DFT results

According to r2SCAN+rVV10, BeRu$_{3}$K$_{2}$P$_{4}$ (space group C222) has a net moment of 0.00 μB per atom.
At the rev-vdW-DF2 level, CuAgCl$_{4}$ (space group P2$_{1}$/c) shows a net moment of 0.00 μB per atom.
At the r2SCAN level, SnCuGd (space group P6$_{3}$mc) shows a net moment of 0.00 μB per atom.
At the r2SCAN level, MgTl$_{2}$F$_{4}$ (space group I4/mmm) shows a net moment of 0.00 μB per atom.
According to r2SCAN, UAcLaO$_{6}$ (space group P3m1) has a net moment of 0.00 μB per atom.
According to r2SCAN, Mn$_{4}$ZrTh (space group Cmc2$_{1}$) has a net moment of 0.99 μB per atom.
According to PBE, Ga$_{3}$Ag$_{5}$Mg$_{2}$ (space group R-3m) has a net moment of 0.00 μB per atom.
According to r2SCAN, ScCoN (space group P4/nmm) has a net moment of 0.00 μB per atom.
At the r2SCAN+rVV10 level, NiKGe (space group P4/nmm) (remark: the magnetic order is undecided) shows a net moment of 0.05 μB per atom.
According to HSE06, YRbS$_{2}$ (space group R3m) has a net moment of 0.00 μB per atom.
At the r2SCAN level, Cu$_{2}$BaSiP$_{3}$ (space group P4$_{2}$/mmc) shows a net moment of 0.00 μB per atom.
According to r2SCAN+U+rVV10, Ti$_{3}$ScCl$_{8}$ (space group P2) has a net moment of 0.00 μB per atom.